According to scalar-relativistic r²SCAN, the Kr + Nb system (two neutral atoms in free space) (lowest electronic state found, spin-unrestricted) has a net number of unpaired electrons at 2.2 Å of 5, a net number of unpaired electrons at 2.4 Å of 5, a net number of unpaired electrons at 2.6 Å of 5 and a net number of unpaired electrons at 2.8 Å of 5.
At the scalar-relativistic r²SCAN level, the K + Te system (two neutral atoms in free space) (lowest electronic state found, spin-unrestricted) shows a net number of unpaired electrons at 2.2 Å of 1, a net number of unpaired electrons at 2.4 Å of 1 and a net number of unpaired electrons at 2.6 Å of 1.